compound, space group, method, mean distance between the manganese site and the 5 closest atoms [Å]
Sc2MnNbO7, "Cm, #8", r2SCAN, 1.946